With r²SCAN+rVV10, we obtain for the (100) surface of α-cristobalite germania (12.5-Å-thick slab) an electron affinity of 4.64 eV. Calculations on the (010) surface of monoclinic SrMg3SnN4 (Cm) (3.4-Å-thick slab) with WC yield an electron affinity of 2.56 eV.